Computed values

Crystal & Case & Functional & Remark & Net Bader charge on the adsorbate [e] & Vacuum level shift on adsorption [eV] \\
\hline
AsH$_{3}$ on an a-Al$_{2}$O$_{3}$ slab with a surface density of 7.2 F per nm² & 0.90 intact molecules per nm² & r2SCAN+rVV10 & one small patch, and a learned potential made the glass; the surface is metastable, as it has a lower form & 0.07 & -0.83 \\